## δ-NiIn
DFT-r2SCAN results
net spin moment: 0.00 μ_B/atom

## cubic VW₃ in No. 225
DFT-r2SCAN results
net spin moment: 0.00 μ_B/atom

## NaScTiO4 in Pmc21
DFT-r2SCAN results
net spin moment: 0.00 μ_B/atom

## tetragonal Ru₄Pt₃ in No. 139
DFT-r2SCAN results
net spin moment: 0.00 μ_B/atom

## tetragonal CuAu₂NbTe₄ in No. 111
r2SCAN+rVV10 results
net spin moment: 0.00 μ_B/atom

## rhombohedral CuTaF₆ in No. 148
r2SCAN+rVV10 results
net spin moment: 0.00 μ_B/atom

## orthorhombic Zr₄CoN₂ in No. 63
DFT-r2SCAN results
remark: the magnetic order is undecided
net spin moment: 0.00 μ_B/atom

## ilmenite-type manganese metastannate in No. 148
DFT-r2SCAN results
net spin moment: 0.00 μ_B/atom

## trigonal Eu₅Nb₄O₁₅ in No. 164
DFT-r2SCAN results
remark: the magnetic order is undecided
net spin moment: 0.29 μ_B/atom

## orthorhombic Sr₂Bi₂S₅ in No. 62
r2SCAN+rVV10 results
net spin moment: 0.00 μ_B/atom

## trigonal Mo₂TeSe₃ in No. 156
r2SCAN+rVV10 results
net spin moment: 0.00 μ_B/atom

## wurtzite GaP in P63mc
r2SCAN+rVV10 results
net spin moment: 0.00 μ_B/atom

## monoclinic CoNbTe₂ in No. 14
r2SCAN+rVV10 results
net spin moment: 0.00 μ_B/atom

## cubic Ti₂NbZn in No. 216
DFT-r2SCAN results
remark: the magnetic order is undecided
net spin moment: 0.61 μ_B/atom

## BeAl2SiN4 in Pc
r2SCAN+rVV10 results
net spin moment: 0.00 μ_B/atom

## Nb8Mn in I4/mmm
DFT-r2SCAN results
net spin moment: 0.17 μ_B/atom